According to r2SCAN+U, GdFePoO₆ [P3̄1c] has a computed Eg of 1.50 eV.